Calculated properties

According to GGA-PBEsol, an As substitutional on Te (3-fold site) in Rb2Cu2HfTe4 (C2/m) (dopant: As, 8.33%) has a density of electronic states g(E) within roughly 0.4 eV on either side of the Fermi level of 0.181 states/eV per atom.

At the BEEF-vdW level, an Au substitutional on Cu in IrCuZn6 (Pmm2) (substitution level 1/4) shows a density of electronic states g(E) within roughly 0.4 eV on either side of the Fermi level of 0.295 states/eV per atom.

At the r2SCAN meta-GGA level, Pd6AgGa2 (Fmmm) shows a density of electronic states g(E) within roughly 0.4 eV on either side of the Fermi level of 0.341 states/eV per atom, a shear modulus (VRH average) of 45.05 GPa, a polycrystalline Young's modulus (Hill) of 123.6 GPa, a νH of 0.372, a polycrystalline longitudinal sound velocity of 4.492 km/s and a S-wave velocity of the polycrystalline material of 2.029 km/s.

At the optB88-vdW level, a neutral W vacancy (site 1 of 5) in ordered W0.625Mo0.375 (Pmm2) (32-atom host supercell) shows a density of electronic states g(E) within roughly 0.4 eV on either side of the Fermi level of 0.572 states/eV per atom.

According to r2SCAN-L, LaRhGa (P63/mmc) has a density of electronic states g(E) within roughly 0.4 eV on either side of the Fermi level of 0.763 states/eV per atom.

According to N12, an Al substitutional on Co in CsCl-type CoSi (Pm-3m) (substitution level 1/16) has a density of electronic states g(E) within roughly 0.4 eV on either side of the Fermi level of 0.831 states/eV per atom, a net spin magnetization integrated over the cell of 0.001 μB and a maximum spin magnetic moment on a single atom of 0.000 μB.

At the r2SCAN meta-GGA level, an Au substitutional on Co in full-Heusler MnCo2Al (substitution level 1/16) shows a density of electronic states g(E) within roughly 0.4 eV on either side of the Fermi level of 0.620 states/eV per atom, a spin polarization near the Fermi level of 21.54 %, a net spin magnetization integrated over the cell of 34.77 μB and a maximum spin magnetic moment on a single atom of 3.054 μB.

At the GGA-PBEsol level, a Pd substitutional on Ru in tetragonal SrRuO3 (I4/mcm) (substitution level 1/8) shows a density of electronic states g(E) within roughly 0.4 eV on either side of the Fermi level of 0.569 states/eV per atom, a spin polarization near the Fermi level of -7.68 %, a net spin magnetization integrated over the cell of 11.41 μB and a maximum spin magnetic moment on a single atom of 1.055 μB.

According to GGA-PBEsol, a Ti substitutional on Sc in ScPdNiGa (F-43m) (substitution level 1/8) has a density of electronic states g(E) within roughly 0.4 eV on either side of the Fermi level of 0.607 states/eV per atom.

At the GGA-PBEsol level, a neutral Al-on-Hf antisite in Hf2PdAl3 (P63/mmc) (36-atom cell) shows a density of electronic states g(E) within roughly 0.4 eV on either side of the Fermi level of 0.677 states/eV per atom.

At the HSE06 hybrid DFT level, an Au substitutional on Cu in Ni3CuAl4 (Pmmm) (substitution level 1/4) shows a density of electronic states g(E) within roughly 0.4 eV on either side of the Fermi level of 0.246 states/eV per atom.

According to LAK, Nb substituting for Ti in δ′-Ti2N (I41/amd) (12.5% Nb) (remark: doubtful: the cell isn't fully relaxed) has a density of electronic states g(E) within roughly 0.4 eV on either side of the Fermi level of 0.525 states/eV per atom.

According to GGA-PBEsol, Ni2PdAu3Zn6 (I4mm) has a density of electronic states g(E) within roughly 0.4 eV on either side of the Fermi level of 0.366 states/eV per atom, a maximum zone-centre phonon frequency ω_max of the modelled cell of 235.1 cm^-1 and a NiAu2Zn3–NiPd2Zn3 mixing energy (P4/mmm endmembers as reference) of 0.501 meV/atom.

According to r2SCAN meta-GGA, CoGa2 (P2_1/m) has a density of electronic states g(E) within roughly 0.4 eV on either side of the Fermi level of 0.375 states/eV per atom.

At the r2SCAN meta-GGA level, a neutral Zn vacancy (5-fold site) in Y2Zn5Si (P2_1/m) (32-atom host supercell) shows a density of electronic states g(E) within roughly 0.4 eV on either side of the Fermi level of 0.367 states/eV per atom.

According to BEEF-vdW, Mg5Pt20Zn13Sn2 (C2/m) (middle one of the dopant pairs) has a density of electronic states g(E) within roughly 0.4 eV on either side of the Fermi level of 0.227 states/eV per atom.

According to DFT-LDA, LaYAsSb (R3m) has a density of electronic states g(E) within roughly 0.4 eV on either side of the Fermi level of 0.179 states/eV per atom.

According to GGA-PBEsol, a neutral La vacancy in LaAu4Sb (F-43m) (24-atom host supercell) has a density of electronic states g(E) within roughly 0.4 eV on either side of the Fermi level of 0.368 states/eV per atom.

According to GGA-PBEsol, a neutral Fe vacancy (next to 1 Co, 4 Fe and 3 Ni) in Fe6CoNi (R-3m) (32-atom host supercell) has a density of electronic states g(E) within roughly 0.4 eV on either side of the Fermi level of 0.915 states/eV per atom, a spin polarization near the Fermi level of -22.71 %, a net spin magnetization integrated over the cell of 67.44 μB and a maximum spin magnetic moment on a single atom of 2.647 μB.

According to optB88-vdW, a Sn substitutional on In in NiCu2In (P4/mmm) (substitution level 1/8) has a density of electronic states g(E) within roughly 0.4 eV on either side of the Fermi level of 0.451 states/eV per atom.

According to WC, auricupride (AuCu3) has a density of electronic states g(E) within roughly 0.4 eV on either side of the Fermi level of 0.270 states/eV per atom.

According to GGA-PBEsol, a Mn substitutional on In (site 2 of 2) in super-Cmcm InSb (substitution level 1/12) has a density of electronic states g(E) within roughly 0.4 eV on either side of the Fermi level of 0.400 states/eV per atom, a spin polarization near the Fermi level of -1.59 %, a net spin magnetization integrated over the cell of 4.108 μB and a maximum spin magnetic moment on a single atom of 4.010 μB.

According to AM05, AgAl (Fd-3m) has a density of electronic states g(E) within roughly 0.4 eV on either side of the Fermi level of 0.356 states/eV per atom.

At the GGA-PBEsol level, a Ta substitutional on Zr in ZrPt2Se4Te2 (P3m1) (substitution level 1/4) shows a density of electronic states g(E) within roughly 0.4 eV on either side of the Fermi level of 0.345 states/eV per atom.

According to GGA-PBEsol, neutral antisite Ti on the vanadium sublattice in SrTiVO5 (C2/c) (32-atom host supercell) has a density of electronic states g(E) within roughly 0.4 eV on either side of the Fermi level of 0.344 states/eV per atom, a spin polarization near the Fermi level of 52.81 % and a net spin magnetization integrated over the cell of 2.958 μB.

At the HSE06 hybrid DFT level, a neutral Se-on-In antisite in a sheet of InSb2Se (36-atom cell) shows a density of electronic states g(E) within roughly 0.4 eV on either side of the Fermi level of 0.338 states/eV per atom.

According to r2SCAN+SOC, ZnWF6 (R-3) has a density of electronic states g(E) within roughly 0.4 eV on either side of the Fermi level of 0.743 states/eV per atom.

According to r2SCAN+SOC, a Zn substitutional on Al in Pt2PdAl (P4/mbm) (substitution level 1/8) has a density of electronic states g(E) within roughly 0.4 eV on either side of the Fermi level of 0.519 states/eV per atom.

According to BEEF-vdW, W substituting for Ta in TaNb2AlB8 (P6/mmm) (1 in 4) has a density of electronic states g(E) within roughly 0.4 eV on either side of the Fermi level of 0.266 states/eV per atom.

According to GGA-PBEsol, a Se substitutional on Te in MgPd5Te (P4/mmm) (substitution level 1/4) has a density of electronic states g(E) within roughly 0.4 eV on either side of the Fermi level of 0.295 states/eV per atom.

According to MS0, Sc2TiB6 (P-31m) has a density of electronic states g(E) within roughly 0.4 eV on either side of the Fermi level of 0.251 states/eV per atom.

According to GGA-PBEsol, V3C2 (R-3c) has a density of electronic states g(E) within roughly 0.4 eV on either side of the Fermi level of 0.573 states/eV per atom.